Simulation summary

We ran DFT (PBEsol) on C15 TaCo2 (Fd-3m) and found that its DOS near E$_F$ (about ±0.4 eV) is 1.396 states/eV per atom, its spin polarisation of the electronic states near the Fermi level is -10.22 % and its highest spin magnetic moment among all atomic sites is 0.299 Bohr magnetons.
We ran r2SCAN meta-GGA on W incorporated on the Ta sublattice (next to 6 Mo and 2 Ta) in Ta$_2$Mo (P$\bar{3}$m1) (1 in 24) and found that its DOS near E$_F$ (about ±0.4 eV) is 0.907 states/eV per atom.
When neutral Ge on the Ni site (site 4 of 4) in Ni$_9$Ge$_2$As (P4/mmm) (48-atom cell) is calculated with DFT (PBEsol), the DOS near E$_F$ (about ±0.4 eV) is 0.688 states/eV per atom.
We ran DFT (PBEsol) on neutral Nb on the Zn site (site 2 of 3) in Hf$_4$NbZn$_5$ (P4/mmm) (40-atom cell) and found that its DOS near E$_F$ (about ±0.4 eV) is 0.571 states/eV per atom.
When I incorporated on the Se sublattice in Rh$_2$AgSe$_4$ (I4$_1$/amd) (1 in 16) is calculated with rev-vdW-DF2, the DOS near E$_F$ (about ±0.4 eV) is 0.470 states/eV per atom.
We ran HSEsol on a neutral In-on-La antisite in LaInAl (Pnma) (24-atom cell) and found that its DOS near E$_F$ (about ±0.4 eV) is 0.516 states/eV per atom.
When Ti2PtAl3 (P63/mmc) is calculated with WC, the DOS near E$_F$ (about ±0.4 eV) is 0.916 states/eV per atom, the spin polarisation of the electronic states near the Fermi level is -6.44 % and the highest spin magnetic moment among all atomic sites is 0.364 Bohr magnetons.
We ran AM05 on Cu incorporated on the Pt sublattice in WRhPtNi (I$\bar{4}$m2) (1 in 8) and found that its DOS near E$_F$ (about ±0.4 eV) is 0.726 states/eV per atom.
We ran r2SCAN+rVV10 on a neutral Fe-on-Hf antisite (next to 12 Fe, 3 Hf and 1 Zr) in Hf2ZrTaFe8 (P3m1) (36-atom cell) and found that its DOS near E$_F$ (about ±0.4 eV) is 0.578 states/eV per atom, its spin polarisation of the electronic states near the Fermi level is 4.79 %, its cell spin magnetic moment is 49.93 Bohr magnetons and its highest spin magnetic moment among all atomic sites is 3.099 Bohr magnetons.
When ordered ScTiSi$_{0.75}$Ge$_{0.25}$ (I4mm) is calculated with MS-PBEl, the DOS near E$_F$ (about ±0.4 eV) is 0.818 states/eV per atom.
When a neutral vacant Sc site (14-fold site) in Sc$_3$Cu (Immm) (36-atom cell) is calculated with HSE06 hybrid DFT, the DOS near E$_F$ (about ±0.4 eV) is 0.829 states/eV per atom.
When V2PdCu (P4/mmm) is calculated with HISS, the DOS near E$_F$ (about ±0.4 eV) is 0.540 states/eV per atom.
We ran SCAN on a neutral Al vacancy (next to 10 Al) in LaFeAl11 (P-1) (26-atom cell) and found that its DOS near E$_F$ (about ±0.4 eV) is 0.422 states/eV per atom.
We ran r2SCAN meta-GGA on a neutral S interstitial in Zr$_4$SnS$_8$ (R$\bar{3}$m) (26-atom cell) and found that its DOS near E$_F$ (about ±0.4 eV) is 0.385 states/eV per atom.
We ran HISS on Ta$_4$CuGa (P4/mcc) and found that its DOS near E$_F$ (about ±0.4 eV) is 0.525 states/eV per atom.
When a neutral Ge vacancy (site 8 of 8) in Sn3Si5Ge8 (R3m) (48-atom cell) is calculated with BEEF-vdW, the DOS near E$_F$ (about ±0.4 eV) is 0.146 states/eV per atom.
We ran DFT (PBEsol) on a neutral vacant Fe site in Sr$_3$HfFe$_2$O$_9$ (P$\bar{3}$m1) (45-atom cell) and found that its DOS near E$_F$ (about ±0.4 eV) is 0.189 states/eV per atom, its spin polarisation of the electronic states near the Fermi level is -56.68 %, its cell spin magnetic moment is 14 Bohr magnetons and its highest spin magnetic moment among all atomic sites is 2.068 Bohr magnetons.
We ran HSE06 hybrid DFT on a neutral Ag-on-Pt antisite in LaPt2Ag3 (P6/mmm) (36-atom cell) and found that its DOS near E$_F$ (about ±0.4 eV) is 0.326 states/eV per atom.
When a neutral vacant Yb site in C15b YbCu$_4$In (24-atom cell) is calculated with HSE06 hybrid DFT (remark: doubtful), the DOS near E$_F$ (about ±0.4 eV) is 0.391 states/eV per atom.
We ran DFT (PBEsol) on Zn incorporated on the Al sublattice in MoAl (Fd$\bar{3}$m) (1 in 16) and found that its DOS near E$_F$ (about ±0.4 eV) is 0.399 states/eV per atom.
When CoMg3In (P4/mmm) is calculated with WC, the DOS near E$_F$ (about ±0.4 eV) is 0.534 states/eV per atom.
When neutral In on the Se site (3-fold site) in In$_5$Se$_8$ (I$\bar{4}$m2) (26-atom cell) is calculated with DFT-LDA, the DOS near E$_F$ (about ±0.4 eV) is 0.176 states/eV per atom.
We ran r2SCAN meta-GGA on a neutral vacant N site (next to 3 Hf and 3 Zr) in HfZrMoN$_3$ (P$\bar{6}$m2) (48-atom cell) and found that its DOS near E$_F$ (about ±0.4 eV) is 0.511 states/eV per atom.
We ran DFT-LDA on In substituting for Co in Heusler MnCo2Si (Fm-3m) (25% In) and found that its DOS near E$_F$ (about ±0.4 eV) is 0.867 states/eV per atom, its spin polarisation of the electronic states near the Fermi level is 0.28 %, its cell spin magnetic moment is 6.885 Bohr magnetons and its highest spin magnetic moment among all atomic sites is 2.669 Bohr magnetons.
We ran rev-vdW-DF2 on Ca$_3$Sn$_5$GeP$_6$ (Cm) and found that its DOS near E$_F$ (about ±0.4 eV) is 0.124 states/eV per atom and its mixing energy relative to CaGe$_2$P$_2$ and CaSn$_2$P$_2$ in the R$\bar{3}$m structure is 4.215 meV/atom.
When Pt incorporated on the Au sublattice in Ba$_2$Au (I4$_1$/amd) (1 in 8) is calculated with r2SCAN meta-GGA, the DOS near E$_F$ (about ±0.4 eV) is 0.824 states/eV per atom.
When Li incorporated on the Cu sublattice in CoCuAl (F$\bar{4}$3m) (1 in 16) is calculated with DFT (PBEsol), the DOS near E$_F$ (about ±0.4 eV) is 1.079 states/eV per atom, the spin polarisation of the electronic states near the Fermi level is -16.34 %, the cell spin magnetic moment is 2.967 Bohr magnetons and the highest spin magnetic moment among all atomic sites is 0.298 Bohr magnetons.
When Li$_2$UN$_2$ (P$\bar{3}$m1) is calculated with r2SCAN meta-GGA, the DOS near E$_F$ (about ±0.4 eV) is 0.387 states/eV per atom, the spin polarisation of the electronic states near the Fermi level is 96.25 % and the highest spin magnetic moment among all atomic sites is 1.970 Bohr magnetons.
When La$_2$Pt$_4$Al$_3$Sn (P$\bar{4}$m2) is calculated with HSE06 hybrid DFT, the DOS near E$_F$ (about ±0.4 eV) is 0.468 states/eV per atom.
We ran rev-vdW-DF2 on Te substituting for Se (next to 3 Mo) in NbMo3S4Se4 (Pmm2) (1 in 8) and found that its DOS near E$_F$ (about ±0.4 eV) is 0.339 states/eV per atom.
When ZrNiIr (Imma) is calculated with DFT (PBEsol), the DOS near E$_F$ (about ±0.4 eV) is 0.997 states/eV per atom.
We ran r2SCAN+D3(BJ)-ATM on a neutral vacant O site in BaSrMgTaO$_6$ (F$\bar{4}$3m) (40-atom cell) and found that its DOS near E$_F$ (about ±0.4 eV) is 0.536 states/eV per atom.